First-principles data

monoclinic CoIr [Cm], Ir-193 Mossbauer data by r2SCAN → mean IS (vs. metallic Ir) 0.60 mm/s
tetragonal CoFe2Ir5 [I4/mmm], Ir-193 Mossbauer data by r2SCAN → mean IS (vs. metallic Ir) 0.54 mm/s
rhombohedral CoIr2La6Pt [R3], Ir-193 Mossbauer data by r2SCAN → mean IS (vs. metallic Ir) 3.43 mm/s
La2Ir4Sn3Sb [P-4m2], 193Ir Mössbauer spectrum by r2SCAN → mean IS (vs. metallic Ir) -0.30 mm/s
hexagonal IrSnZr [P-62c], Ir-193 Mossbauer data by r2SCAN → mean IS (vs. metallic Ir) 0.47 mm/s
NiIr2 [C2/m], 193Ir Mössbauer spectrum by r2SCAN → mean IS (vs. metallic Ir) 0.40 mm/s
tetragonal InIr4Si3Y2 [P-4m2], Ir-193 Mossbauer data by r2SCAN → mean IS (vs. metallic Ir) 0.55 mm/s
tetragonal Ir5MgZr4 [P4/mmm], Ir-193 Mossbauer data by r2SCAN → mean IS (vs. metallic Ir) 1.22 mm/s
tetragonal Ca2Ir4Si3Zn [P-4m2], Ir-193 Mossbauer data by r2SCAN → mean IS (vs. metallic Ir) 0.74 mm/s
tetragonal Ir3O16RuSr8 [I-4], Ir-193 Mossbauer data by r2SCAN → mean IS (vs. metallic Ir) -1.25 mm/s